When a (110)-oriented surface of B2 nickel monoaluminide (space group Pm-3m, cubic) (16.2 Å film) is calculated with r²SCAN, the density of states within about 0.2 eV of the Fermi energy is 0.469 states/eV per atom. We ran rev-vdW-DF2 on rhombohedral NbSTe (space group R3m, rhombohedral) and found that its density of states within about 0.2 eV of the Fermi energy is 1.058 states/eV per atom and its avg. Fermi velocity vF is 1.925 10⁵ m/s.